| compound | system | functional | result |
|---|---|---|---|
| the first intermediate in the aqueous cleavage of the Si-O bond of Si(OSiH3)2F-OSiH3 (a cluster model of SiO2) by HF with acetic acid | 3 further explicit waters, etchant at 1 mol/L, its parts already together, associative path; at this point: adduct | ωB97M-V/SMD//B3LYP-D4 | WBI of the Si–O bond to the leaving group 0.69; intrinsic atomic orbital (IAO) charge on the Si center 1.93 e; intrinsic atomic orbital (IAO) charge of the departing oxygen -1.02 e |
| aqueous Si(OH)2F-OSiH3 | before any attack on the bond shown by the dash | ωB97M-V/SMD//B3LYP-D4 | WBI of the Si–O bond to the leaving group 0.75; intrinsic atomic orbital (IAO) charge on the Si center 2.03 e; intrinsic atomic orbital (IAO) charge of the departing oxygen -1.02 e; HOMO eigenvalue -11.373 eV; ε_LUMO (orbital may be diffuse) 0.613 eV |
| second transition state in the aqueous cleavage of the Si-O bond of Si(CH3)(OH)2-OSiH3 (a cluster model of a low-k organosilicate) by water (helped by H2SO4) | 3 further explicit waters, etchant at 1 mol/L, its parts already together, associative path; at this point: H transfer | ωB97M-V/SMD//B3LYP-D4 | WBI of the Si–O bond to the leaving group 0.45; intrinsic atomic orbital (IAO) charge on the Si center 1.78 e; intrinsic atomic orbital (IAO) charge of the departing oxygen -0.92 e |
| TS2 of the aqueous Si(OSiH3)(OH)2-OSiH3 + H2O reaction assisted by H2SO4 (Si–O cleavage, cluster model of SiO2) | 3 further explicit waters, etchant at 1 mol/L, its parts already together, associative path; at this point: 2 H transfers | ωB97M-V/SMD//B3LYP-D4 | WBI of the Si–O bond to the leaving group 0.41; intrinsic atomic orbital (IAO) charge on the Si center 1.88 e; intrinsic atomic orbital (IAO) charge of the departing oxygen -0.85 e |
| the intermediate in the aqueous cleavage of the Si-O bond of Si(CH2Cl)(OH)2-OSiH3 (a cluster model of a low-k film or a silane's monolayer) by OH⁻ | 3 further explicit waters, etchant at 1 mol/L, associative path; at this point: adduct | ωB97M-V/SMD//B3LYP-D4 | WBI of the Si–O bond to the leaving group 0.51; intrinsic atomic orbital (IAO) charge on the Si center 1.76 e; intrinsic atomic orbital (IAO) charge of the departing oxygen -1.02 e |
| third transition state for Si–O bond cleavage in Si(OSiH3)F2-OSiH3 (SiO2 cluster model) by HF in water | 3 further explicit waters, etchant at 1 mol/L, associative path; at this point: Si-O breaks | ωB97M-V/SMD//B3LYP-D4 | WBI of the Si–O bond to the leaving group 0.22; intrinsic atomic orbital (IAO) charge on the Si center 2.07 e; intrinsic atomic orbital (IAO) charge of the departing oxygen -0.87 e |
| second intermediate in the aqueous cleavage of the Si-O bond of Si(C2H5)(OH)2-OSiH3 (a cluster model of a low-k film or a silane's monolayer) by HF | 3 further explicit waters, etchant at 1 mol/L, associative path; at this point: adduct | ωB97M-V/SMD//B3LYP-D4 | WBI of the Si–O bond to the leaving group 0.31; intrinsic atomic orbital (IAO) charge on the Si center 1.83 e; intrinsic atomic orbital (IAO) charge of the departing oxygen -0.85 e; Wiberg bond index of the newly formed Si–F bond 0.52 |
| the second intermediate in the aqueous cleavage of the Si-O bond of Si(OH)F2-OH by acid hydrolysis with H3O⁺ | 3 further explicit waters, etchant at 1 mol/L, associative path; at this point: adduct | ωB97M-V/SMD//B3LYP-D4 | WBI of the Si–O bond to the leaving group 0.60; intrinsic atomic orbital (IAO) charge on the Si center 2.02 e; intrinsic atomic orbital (IAO) charge of the departing oxygen -0.75 e |
| TS2 of the aqueous Si(OSiH3)2(OH)-OSiH3 + H2O reaction assisted by HF (Si–O cleavage, cluster model of SiO2) | 3 further explicit waters, etchant at 1 mol/L, associative path; at this point: Si-O breaks and 2 H transfers | ωB97M-V/SMD//B3LYP-D4 | WBI of the Si–O bond to the leaving group 0.43; intrinsic atomic orbital (IAO) charge on the Si center 1.87 e; intrinsic atomic orbital (IAO) charge of the departing oxygen -0.92 e |
| the intermediate in the aqueous cleavage of the Si-O bond of Si(OSiH3)(CH3)2-OSiH3 (a cluster model of a low-k organosilicate) by acid hydrolysis with H3O⁺ | 3 further explicit waters, etchant at 1 mol/L, associative path; at this point: adduct | ωB97M-V/SMD//B3LYP-D4 | WBI of the Si–O bond to the leaving group 0.26; intrinsic atomic orbital (IAO) charge on the Si center 1.66 e; intrinsic atomic orbital (IAO) charge of the departing oxygen -0.85 e |
| first transition state in the aqueous cleavage of the Si-O bond of SiF3-OH by acid hydrolysis with H3O⁺ | 3 further explicit waters, etchant at 1 mol/L, associative path; at this point: Si-O forms | ωB97M-V/SMD//B3LYP-D4 | WBI of the Si–O bond to the leaving group 0.79; intrinsic atomic orbital (IAO) charge on the Si center 2.07 e; intrinsic atomic orbital (IAO) charge of the departing oxygen -0.90 e; bond order (Wiberg) of the nascent Si–O bond 0.24 |
| Si(OH)F2–OH in aqueous solution | prior to attack on the bond marked by the dash | ωB97M-V/SMD//B3LYP-D4 | WBI of the Si–O bond to the leaving group 0.80; intrinsic atomic orbital (IAO) charge on the Si center 2.09 e; intrinsic atomic orbital (IAO) charge of the departing oxygen -0.91 e; HOMO eigenvalue -12.436 eV; ε_LUMO (orbital may be diffuse) 0.574 eV |
| the first transition state in the aqueous cleavage of the Si-O bond of Si(CH3)3-OSi(OH)3 (a cluster model of a silylated oxide or low-k film) by F⁻ | 3 further explicit waters, etchant at 1 mol/L, associative path; at this point: Si-F forms | ωB97M-V/SMD//B3LYP-D4 | WBI of the Si–O bond to the leaving group 0.54; intrinsic atomic orbital (IAO) charge on the Si center 1.55 e; intrinsic atomic orbital (IAO) charge of the departing oxygen -1.04 e; bond order (Wiberg) of the nascent Si–F bond 0.21 |
| fourth transition state in the aqueous cleavage of the Si-O bond of Si(NH2)2(OH)-OSiH3 (a cluster model of silicon oxynitride) by HF2⁻ | 3 further explicit waters, etchant at 1 mol/L, associative path; at this point: Si-O breaks | ωB97M-V/SMD//B3LYP-D4 | WBI of the Si–O bond to the leaving group 0.09; intrinsic atomic orbital (IAO) charge on the Si center 1.88 e; intrinsic atomic orbital (IAO) charge of the departing oxygen -1.11 e |
| the first transition state in the aqueous cleavage of the Si-O bond of Si(OH)3-OZr(OH)3 (a cluster model of a silicate of Zr) by water (helped by H3PO4) | 3 further explicit waters, etchant at 1 mol/L, associative path; at this point: Si-O forms | ωB97M-V/SMD//B3LYP-D4 | WBI of the Si–O bond to the leaving group 0.67; intrinsic atomic orbital (IAO) charge on the Si center 1.91 e; intrinsic atomic orbital (IAO) charge of the departing oxygen -0.84 e; bond order (Wiberg) of the nascent Si–O bond 0.23 |
| the second intermediate in the aqueous cleavage of the Si-O bond of Si(OH)3-OH by HF with acetic acid | 3 further explicit waters, etchant at 1 mol/L, its parts already together, associative path; at this point: adduct | ωB97M-V/SMD//B3LYP-D4 | WBI of the Si–O bond to the leaving group 0.70; intrinsic atomic orbital (IAO) charge on the Si center 1.94 e; intrinsic atomic orbital (IAO) charge of the departing oxygen -0.88 e; Wiberg bond index of the newly formed Si–F bond 0.51 |